crystal & case & method & result \\
\hline
gaseous AlMe3(NMe3)⁺ & doublet, cation of: trimethyl(trimethylamine)aluminium & ωB97X-D3(BJ) & maximum Hirshfeld α − β electron population of any one Me ligand 0.77; Hirshfeld spin population on the trimethylamine ligand 0.01 \\
gaseous SiMe3(NHMe)⁺ & doublet, cation of: trimethyl(methylamino)silane & ωB97X-D3(BJ) & maximum Hirshfeld α − β electron population of any one Me ligand 0.03; Hirshfeld spin population on the methylamido ligand 0.90 \\
gaseous SnMe3F⁺ & doublet, cation of: fluorotrimethyltin & ωB97X-D3(BJ) & maximum Hirshfeld α − β electron population of any one Me ligand 0.72; Hirshfeld N$_{α}$ − N$_{β}$ for the F atom 0.03 \\
gaseous GaMe3(OH2)⁺ & doublet, cation of: aquatrimethylgallium & ωB97X-D3(BJ) & maximum Hirshfeld α − β electron population of any one Me ligand 0.76; Hirshfeld spin population on the aqua ligand 0.01 \\
gaseous SiMe3(OCH2CF3)⁺ & doublet, cation of: trimethyl(2,2,2-trifluoroethoxy)silane & ωB97X-D3(BJ) & maximum Hirshfeld α − β electron population of any one Me ligand 0.65; Hirshfeld spin population on the 2,2,2-trifluoroethoxo ligand 0.08 \\